rhombohedral LiBiO₃ (space group R3̄c), at p = 7.5 GPa
functional: DFT-r2SCAN
relative volume change: -5.202 %

rhombohedral LaBi₂FeO₆ (space group R3), at p = 15 GPa
functional: DFT-r2SCAN
relative volume change: -12.25 %

tetragonal Pb₃Sn₂Se₂Te₃ (space group I4mm), at p = 4 GPa
functional: DFT-PBE
relative volume change: -8.503 %

D022 NbGa₃, at p = 5 GPa
functional: DFT-PBEsol
relative volume change: -3.308 %